Q: What does r²SCAN+rVV10 give for the reaction SiH2Cl* → SiH2* + Cl* (decomposition of an adsorbed fragment; the group's Cl moves to a surface Ge atom that is three or more bonds from its site, and its Si atom bonds to a surface Ge atom that is two bonds from its site) at the two atoms of one dimer (Ge-SiH2Cl and Ge-Cl) on otherwise clean Ge(001) surface in its 2×1 reconstruction under −1.5% in-plane strain (2.48 nm² cell) (remark: the reference surface relaxed to a lower form)?
A: The ZPE correction to the barrier is -0.05 eV.